DFT results

With r2SCAN+rVV10, we obtain for triclinic C₉H₆FeO₈ (P1̄) a dNN(H–C) of 1.09 Å, a dNN(C–O) of 1.14 Å and a dNN(Fe–C) of 1.80 Å. Calculations on monoclinic HgSb₂S₄ (C2/m) with r2SCAN+rVV10 yield a dNN(Hg–S) of 2.35 Å and a dNN(Sb–S) of 2.47 Å. Calculations on cubic GaOsNbMg (F4̄3m) with DFT (r2SCAN) yield a dNN(Mg–Ga) of 2.72 Å, a dNN(Mg–Nb) of 2.72 Å and a dNN(Nb–Os) of 2.72 Å. Calculations on rhombohedral InI₃O₉ (R3̄) with r2SCAN+rVV10 yield a dNN(I–O) of 1.81 Å and a dNN(In–O) of 2.14 Å. Calculations on LaOs2B2 (Fddd) with DFT (r2SCAN) yield a dNN(Os–B) of 2.11 Å and a dNN(La–B) of 2.93 Å. With DFT (r2SCAN), we obtain for tetragonal PdRhRu (P4/nmm) a dNN(Ru–Rh) of 2.65 Å and a Pd–Pd nearest-neighbor distance of 2.69 Å. Calculations on monoclinic VF₃ (C2/c) with r2SCAN+U yield a dNN(V–F) of 1.92 Å. With DFT (r2SCAN), we obtain for rhombohedral Ni₇Ca₂ (R3̄m) a Ni–Ni nearest-neighbor distance of 2.38 Å and a dNN(Ca–Ni) of 2.84 Å. With DFT (r2SCAN), we obtain for orthorhombic Al₁₄ZnMg (Amm2) an Al–Al nearest-neighbor distance of 2.80 Å, a dNN(Zn–Al) of 2.80 Å and a dNN(Mg–Zn) of 2.82 Å. With r2SCAN+rVV10, we obtain for triclinic Bi₂Te₇Cl₈ (P1̄) a dNN(Bi–Cl) of 2.54 Å and a Te–Te nearest-neighbor distance of 2.75 Å. With r2SCAN+U+rVV10, we obtain for Na2SrMnCl6 (R3) a dNN(Mn–Cl) of 2.54 Å, a dNN(Na–Cl) of 2.69 Å and a dNN(Sr–Cl) of 2.83 Å. With DFT (r2SCAN), we obtain for Li2Mg3NpS6 (C2/m) a dNN(Mg–S) of 2.61 Å, a dNN(Li–S) of 2.67 Å and a dNN(Np–S) of 2.67 Å.